Simulation summary

Q: What does DFT-PBEsol give for AlYGaN3 (C2/m)?
A: The mean separation ⟨d⟩ between yttrium and its 6 closest neighbors is 2.312 Å.

Q: What does DFT-r2SCAN give for ZrHfSc3YO10 (Cm)?
A: The mean separation ⟨d⟩ between yttrium and its 6 closest neighbors is 2.237 Å and the mean separation ⟨d⟩ between scandium and its 6 closest neighbors is 2.147 Å.